Calculated properties

gaseous Ni(EtCp)F, name: (ethylcyclopentadienyl)fluoronickel by G0W0@ωB97X-D3(BJ)//ωB97X-D3(BJ) (remark: not checked against measurements) -> binding energy of occupied level 31, counted from the highest, with levels of like energy grouped 14.9 eV, binding energy of occupied level 32, counted from the highest, with levels of like energy grouped 15.0 eV, binding energy of occupied level 33, counted from the highest, with levels of like energy grouped 15.7 eV, binding energy of occupied level 34, counted from the highest, with levels of like energy grouped 15.7 eV, binding energy of occupied level 35, counted from the highest, with levels of like energy grouped 17.3 eV, binding energy of occupied level 36, counted from the highest, with levels of like energy grouped 18.4 eV